Simulation summary

When the surface reaction CF<sub>3</sub>C(O)O_ads → CF<sub>2</sub>C(O)O_ads + F_ads on Ir(111) with 7.8 × 10¹⁴ cm⁻² of preadsorbed F (1.03 nm² cell) is calculated with rev-vdW-DF2, the r(C···F) of the scissile bond in the transition structure is 2.18 Å, the ν<sub>imag</sub> of the transition state (magnitude, slab frozen) is 85 1/cm, the net atomic Bader charges summed over the adsorbate in the transition state is -0.59 e and the E<sub>ZPE</sub>(TS) − E<sub>ZPE</sub>(IS) is -0.06 eV.